a bilayer of GaSe-type GaInS2 (S-In-Ga-S from the bottom) on GaSe-type GaInS2 (S-Ga-In-S from the bottom) in AbbA AccA stacking, sites lettered from the bottom, anions in capitals; optB86b-vdW (remark: not checked against measurements); energy relative to AbbA BaaB stacking 70.83 meV per unit cell; interlayer spacing between the facing atomic planes 3.615 Å
antiparallel bilayer of GaSe-type AlSe in AbbA AccA stacking, stacking written from the bottom layer up, anion sites capitalized; optB86b-vdW (remark: not checked against measurements; sensitive to the choice of valence shells); energy relative to AbbA BaaB stacking 63.69 meV per unit cell; interlayer spacing between the facing atomic planes 3.854 Å